First-principles data

## C$_{34}$H$_{28}$N$_{4}$ (C2/m)
r2SCAN+rVV10 results
energy offset between the first and second valence bands: 0.50 eV